Compound, Space group, Case, Functional, Result
MgZn2Rh3O8, R-3m, -, r2SCAN, 3d-projected local density of states at the Fermi level per eV per zinc atom 0.009; 4d-projected local density of states at the Fermi level per eV per rhodium atom 0.37; 2p-projected local density of states at the Fermi level per eV per oxygen atom 0.075
C₁₂H₃₂N₂O₉, C2, -, HSE06, calculated direct gap Eg^dir 6.94 eV; calculated SOC-corrected band gap 6.78 eV
FeIr₄Ga₃, P4/mmm, -, r2SCAN, log-log slope of magnetic moment versus volume 0.71; bulk modulus of elasticity 249 GPa
SrIrF₆, P-1, -, r2SCAN, elastic stiffness C11 93.7 GPa; elastic stiffness C12 36.4 GPa; elastic stiffness C13 37.1 GPa; elastic stiffness C22 78.4 GPa; elastic stiffness C23 38.2 GPa; elastic stiffness C33 83.9 GPa
Au₇In₂Ge₂, C2/m, -, r2SCAN, real part of the dielectric constant at a wavelength of 633 nm -19; imaginary part of the dielectric constant at a wavelength of 633 nm 28
EuMgCdAs₂, P3m1, -, r2SCAN, ratio of absorption cross-section to particle volume for a small sphere suspended in water at wavelengths of 400 to 700 nm 4.7 μm²/μm³; ratio of absorption cross-section to particle volume for a small sphere suspended in water at wavelengths of 700 to 1350 nm 2.4 μm²/μm³
Np₂Sb, P6₃/mmc, 237Np Mössbauer parameters, r2SCAN, isomer shift at Np nuclei (NpAl₂ standard) 10 mm/s
Mg₂Ga₆Ge, Immm, -, r2SCAN, imaginary dielectric function ε2 (interband only) at 3 eV 9.1; imaginary dielectric function ε2 (interband only) at 5 eV 1.7
Y₂AgZn₅, Cmcm, -, r2SCAN, ΔEf -0.35 eV/atom
Zn₆As₅, R-3c, -, HSE06, calculated bandgap 0.00 eV
Zr4Ni2Ga5, P2/m, -, r2SCAN, R at λ = 450 nm 51 %; R at λ = 550 nm 52 %; R at λ = 633 nm 53 %; R at λ = 650 nm 53 %
Ti2NiRuSb2, I-42d, -, r²SCAN shifted to the HSE06 gap, "calculated absorption threshold measured from the band-gap energy 0.48 eV; E_onset (direct absorption, α = 10/μm) 1.75 eV; linear absorption coefficient (direct transitions, 589 nm) 40 per μm; theoretical maximum power conversion efficiency of a 0.5 μm thick solar cell from direct absorption 17.7 %"
SrAgRu2O8, C2/m, -, r2SCAN, magnetization M 0.25 μB per atom
β-CsBiS₂, P2₁/c, -, r²SCAN+rVV10, elastic stiffness C46 1.4 GPa
Na₃U₃NpN₈, R-3m, -, r²SCAN shifted to the HSE06 gap, refractive index perpendicular to the c axis at 589 nm 2.75; refractive index nc at 589 nm 2.13
potassium tetrachloroplumbate(II), Pbam, -, r²SCAN+rVV10, distance between the nearest lead and chlorine atoms 2.85 Å; distance between the nearest potassium and chlorine atoms 3.09 Å